Calculated properties

At the HSE06 level, Sb on C's site in C (space group Fd-3m) shows a distance from the Sb atom to its nearest neighbour, C (charge +1) of 1.86 Å, a displacement of the Sb atom from the lattice site (charge +1) of 0.01 Å, a distance from the Sb atom to its nearest neighbour, C (charge 0) of 1.87 Å and a displacement of the Sb atom from the lattice site (charge 0) of 0.00 Å. According to DD-RSH-CAM, Sb on Si's site in 4H-SiC (space group P63mc) (on the 2b site with 4 C neighbours at a mean 1.89 Å) has a distance from the Sb atom to its nearest neighbour, C (charge +1) of 2.05 Å and a displacement of the Sb atom from the lattice site (charge +1) of 0.00 Å.